At the r2SCAN level, the (210) surface of Zr₂Co₂In in P4/mbm, #127 shows a surface energy of 1.95 J/m².

At the r2SCAN level, the (0001) surface of La₃ScO₆ in R3̄, #148 (remark: perhaps lowered by a distortion) shows a surface energy of 1.03 J/m².

According to r2SCAN, the (010) surface of CaPbAl₄O₈ in Imm2, #44 has a surface energy of 1.43 J/m².

According to r2SCAN+rVV10, the (001) surface of CuSbSe in Pmn2₁, #31 has a surface energy of 0.55 J/m².

At the r2SCAN level, the (100) surface of Sc₆Au₅Cd in Cmmm, #65 shows a surface energy of 1.21 J/m².

At the r2SCAN level, the (310) surface of V7W2Mo2 in C2/m shows a surface energy of 3.07 J/m².

At the r2SCAN+rVV10 level, the (131) surface of Ho₄InS₂ in Cmcm, #63 shows a surface energy of 1.24 J/m².

At the r2SCAN level, the (011̄2) surface of Y₄Mg₃Tl in R3̄m, #166 shows a surface energy of 1.12 J/m².

At the r2SCAN level, the (112̄0) surface of Zr₅Sn₃Si in P6₃/mcm, #193 shows a surface energy of 1.63 J/m².

According to r2SCAN, the (101̄) surface of Cu₃Mo₂O₉ in P1̄, #2 has a surface energy of 0.61 J/m².

According to r2SCAN, the (112̄0) surface of MnRh₄Ge₂ in R3̄m, #166 has a surface energy of 1.73 J/m².

At the r2SCAN level, the (144) surface of Ge5Si11 in P1 (remark: may be polar) shows a surface energy of 1.58 J/m².

At the r2SCAN level, the (102) surface of CdIn2SnAs4 in I-42m shows a surface energy of 0.58 J/m².

According to r2SCAN+rVV10, the (011̄) surface of (HI)(I₂) in P1̄, #2 has a surface energy of 0.15 J/m².

According to r2SCAN, the (11-20) surface of Fe6Al2B in P-62m has a surface energy of 2.16 J/m².

According to r2SCAN, the (001) surface of TiNiPt₆ in P4/mmm, #123 has a surface energy of 2.09 J/m².